Simulation summary

At the r2SCAN meta-GGA level, MoWLa2C3 (Cm) shows an absorption cross section per unit volume of a small sphere in water from 400 to 700 nm of 17 μm²/μm³ and an absorption cross section per unit volume of a small sphere in water from 700 to 1350 nm of 5.6 μm²/μm³. According to r2SCAN meta-GGA, Au5AgBa6 (Immm) has an absorption cross section per unit volume of a small sphere in water from 400 to 700 nm of 33 μm²/μm³ and an absorption cross section per unit volume of a small sphere in water from 700 to 1350 nm of 16 μm²/μm³. At the r2SCAN meta-GGA level, InAu10Ca (Pmmm) shows an absorption cross section per unit volume of a small sphere in water from 400 to 700 nm of 24 μm²/μm³ and an absorption cross section per unit volume of a small sphere in water from 700 to 1350 nm of 4.8 μm²/μm³. At the r2SCAN meta-GGA level, NiCoFe6 (R-3m) shows an absorption cross section per unit volume of a small sphere in water from 400 to 700 nm of 16 μm²/μm³ and an absorption cross section per unit volume of a small sphere in water from 700 to 1350 nm of 4.5 μm²/μm³. At the r2SCAN meta-GGA level, NiLa3N (Pnma) shows an absorption cross section per unit volume of a small sphere in water from 400 to 700 nm of 21 μm²/μm³ and an absorption cross section per unit volume of a small sphere in water from 700 to 1350 nm of 6.9 μm²/μm³. According to r2SCAN meta-GGA, RhCo4Hf (F-43m) has an absorption cross section per unit volume of a small sphere in water from 400 to 700 nm of 12 μm²/μm³ and an absorption cross section per unit volume of a small sphere in water from 700 to 1350 nm of 3.5 μm²/μm³. At the r2SCAN meta-GGA level, Sn3InAu3 (R-3) shows an absorption cross section per unit volume of a small sphere in water from 400 to 700 nm of 12 μm²/μm³ and an absorption cross section per unit volume of a small sphere in water from 700 to 1350 nm of 2.4 μm²/μm³. According to r2SCAN meta-GGA, Zn3PtCa (Cmcm) has an absorption cross section per unit volume of a small sphere in water from 400 to 700 nm of 24 μm²/μm³ and an absorption cross section per unit volume of a small sphere in water from 700 to 1350 nm of 3.3 μm²/μm³. According to r2SCAN meta-GGA, Ga5Ni3Ba2 (Ibam) has an absorption cross section per unit volume of a small sphere in water from 400 to 700 nm of 21 μm²/μm³ and an absorption cross section per unit volume of a small sphere in water from 700 to 1350 nm of 6.0 μm²/μm³. According to r2SCAN meta-GGA, Al3IrLa3Si2 (P-62m) has an absorption cross section per unit volume of a small sphere in water from 400 to 700 nm of 10 μm²/μm³ and an absorption cross section per unit volume of a small sphere in water from 700 to 1350 nm of 3.2 μm²/μm³. According to r2SCAN meta-GGA, Zr2PdAs2 (P63/mmc) has an absorption cross section per unit volume of a small sphere in water from 400 to 700 nm of 15 μm²/μm³ and an absorption cross section per unit volume of a small sphere in water from 700 to 1350 nm of 5.0 μm²/μm³. According to r2SCAN meta-GGA, Zn2Rh3Nb (Cmmm) has an absorption cross section per unit volume of a small sphere in water from 400 to 700 nm of 8.2 μm²/μm³ and an absorption cross section per unit volume of a small sphere in water from 700 to 1350 nm of 4.6 μm²/μm³. At the r2SCAN meta-GGA level, IrNi2Y6 (Immm) shows an absorption cross section per unit volume of a small sphere in water from 400 to 700 nm of 16 μm²/μm³ and an absorption cross section per unit volume of a small sphere in water from 700 to 1350 nm of 5.3 μm²/μm³. According to r2SCAN meta-GGA, Y5RhAu2 (Pbam) has an absorption cross section per unit volume of a small sphere in water from 400 to 700 nm of 23 μm²/μm³ and an absorption cross section per unit volume of a small sphere in water from 700 to 1350 nm of 6.8 μm²/μm³. At the r2SCAN meta-GGA level, InRhCa2Ba (P4/mmm) shows an absorption cross section per unit volume of a small sphere in water from 400 to 700 nm of 24 μm²/μm³ and an absorption cross section per unit volume of a small sphere in water from 700 to 1350 nm of 9.4 μm²/μm³. According to r2SCAN meta-GGA, Ga8PtY2 (P4/mmm) has an absorption cross section per unit volume of a small sphere in water from 400 to 700 nm of 12 μm²/μm³ and an absorption cross section per unit volume of a small sphere in water from 700 to 1350 nm of 4.0 μm²/μm³.